{"formula": "aqueous Cd(OH)(H2O)2-SeH", "case": "before any attack on the bond shown by the dash", "xc": "B3LYP-D4/C-PCM", "Cd-Se bond distance (bond to the leaving group) [Å]": 2.551}